Calculated properties

Crystal & Symmetry & Case & Theory & Remark & Result \\
\hline
Be1 Hg1 Te2 & I-42d, tetragonal & - & HSE & - & computed band gap 1.63 eV \\
La$_{31}$O$_{32}$S$_{16}$Se$_{8}$Sn & Pmm2 & - & r²SCAN & - & volume 20.5 Å³ per atom \\
A15 Nb$_{3}$Pt & - & (110) slab & r²SCAN & - & work function 3.99 eV \\
C$_{8}$Nb$_{3}$Sc$_{6}$ & P1 & - & r²SCAN & the magnetic order is undecided & largest atomic moment 0.06 μB; magnetisation 0.05 T; size of the spin polarisation at Fermi level 58 % \\
BiBr$_{4}$Cu & P4$_{1}$22 & (110) slab, slab: large & the study of adsorption in HSE06+D4 (starting from r²SCAN's structures) & - & adsorption energy of CO by HSE06+D4 -0.67 eV \\
Ca2ScO3 & Immm & (112) surface & r²SCAN & - & surface energy 0.84 J/m² \\
Au$_{5}$Bi$_{3}$ReSb$_{9}$ & P$\bar{3}$ & (20$\bar{2}$1) slab & r²SCAN & - & work function 4.38 eV \\
silicon disulfide (SiS$_{2}$) & P2$_{1}$/c & - & r²SCAN & - & electronic permittivity by r2SCAN 4.36 \\